r2SCAN gives ordered Zr0.5Ti0.5Si2 [Amm2, no. 38] (1/1 SL) an average distance d_avg from Zr to the 10 nearest atoms of 2.806 angstrom.